{"formula": "GaSb–In₀.₁₈₇₅Al₀.₈₁₂₅As₀.₅Sb₀.₅ heterointerface, pseudomorphic on GaSb(001)", "xc": "HSE06 + SOC", "conduction-band edge of In₀.₁₈₇₅Al₀.₈₁₂₅As₀.₅Sb₀.₅ above that of GaSb [eV]": 0.217, "valence-band edge of GaSb above that of In₀.₁₈₇₅Al₀.₈₁₂₅As₀.₅Sb₀.₅ [eV]": 0.594, "calculated energy gap of GaSb [eV]": 0.589, "calculated energy gap of In₀.₁₈₇₅Al₀.₈₁₂₅As₀.₅Sb₀.₅ [eV]": 1.40}
{"formula": "1L-GeH/1L-arsenene", "xc": "r2SCAN+rVV10 with HSE06 band edges", "remark": "this method failed a lab check: barrier for holes", "valence-band edge of arsenene above that of GeH [eV]": -0.568}
{"formula": "cubic Ca(111) on orthorhombic AlGaN₂(010) [wurtzite (10-10)], coincidence cell 2", "xc": "r2SCAN+rVV10 with HSE06 band edges", "remark": "this method failed a lab check: a barrier's change between two metals on one substrate", "n-type barrier height [eV]": 1.98, "p-type barrier height [eV]": 2.41}
{"formula": "Fm-3m Co2MnSi(110) on Fd-3m MgAl2O4(110)", "xc": "r2SCAN+rVV10 with HSE06 band edges", "remark": "this method failed a lab check: a barrier's change between two metals on one substrate", "n-type barrier height [eV]": 3.07, "p-type barrier height [eV]": 4.20}
{"formula": "fcc Au(111) on trigonal CaMg₂As₂(101̄1), coincidence cell 3", "xc": "r2SCAN+rVV10 with HSE06 band edges", "remark": "this method failed a lab check: a barrier's change between two metals on one substrate", "n-type barrier height [eV]": 1.12, "p-type barrier height [eV]": 0.722}
{"formula": "hexagonal LaCu₂(101̄1) on orthorhombic Cu₃Ge(001)", "xc": "r2SCAN+rVV10", "work of separation [J/m2]": 2.49, "minimum distance across the interface d_min [Å]": 2.34, "CPD [eV]": -1.44}
{"formula": "I-42m Zr3GeO8(101) on P2/c Lu2WO6(100)", "xc": "r2SCAN+rVV10", "work of separation [J/m2]": 2.12, "minimum distance across the interface d_min [Å]": 1.89, "dipole-induced potential shift at the interface [eV]": 0.259}
{"formula": "half-Heusler HoNiSb(110) on cubic Ge(110), coincidence cell 2", "xc": "r2SCAN+rVV10", "work of separation [J/m2]": 1.80, "minimum distance across the interface d_min [Å]": 2.34, "dipole-induced potential shift at the interface [eV]": -0.990}
{"formula": "Amm2 BaTiO3(100) on Fm-3m CaTe(100)", "xc": "r2SCAN+rVV10", "work of separation [J/m2]": 0.668, "minimum distance across the interface d_min [Å]": 2.37, "dipole-induced potential shift at the interface [eV]": -0.310}
{"formula": "cubic CdTe(100) grown on cubic CaO(100)", "xc": "r2SCAN+rVV10 with HSE06 band edges", "valence-band edge of CdTe above that of CaO [eV]": 1.49, "conduction-band edge of CdTe above that of CaO [eV]": -2.54}
{"formula": "P42/mnm SnO2(100) on R-3c AlF3(01-12)", "xc": "r2SCAN+rVV10 with HSE06 band edges", "valence-band edge of SnO₂ above that of AlF₃ [eV]": 2.14, "conduction-band edge of SnO₂ above that of AlF₃ [eV]": -5.75}
{"formula": "Fm-3m Pt(100) on I4/mcm Ta2B(001)", "xc": "r2SCAN+rVV10", "work of separation [J/m2]": 6.87, "minimum distance across the interface d_min [Å]": 2.60, "CPD [eV]": 0.742}
{"formula": "cubic In₂O₃(110) on orthorhombic LiB₃O₅(100)", "xc": "r2SCAN+rVV10", "work of separation [J/m2]": 1.39, "minimum distance across the interface d_min [Å]": 1.40, "dipole-induced potential shift at the interface [eV]": -0.463}
{"formula": "InAs0.5P0.5/InP on InP(110)", "xc": "HSE06 + SOC", "conduction-band edge of InP above that of InAs₀.₅P₀.₅ [eV]": 0.181, "valence-band edge of InAs₀.₅P₀.₅ above that of InP [eV]": 0.343, "calculated energy gap of InAs₀.₅P₀.₅ [eV]": 0.860, "calculated energy gap of InP [eV]": 1.38}
{"formula": "Nb₄B₃C₂", "sg": "Cmcm, No. 63", "xc": "DFT-r2SCAN", "ΔEf [eV per atom]": -0.8}
{"formula": "Immm K2PtS2(011) on P-3m1 CaMg2As2(10-11)", "xc": "r2SCAN+rVV10", "work of separation [J/m2]": 0.440, "minimum distance across the interface d_min [Å]": 2.60, "dipole-induced potential shift at the interface [eV]": -1.11}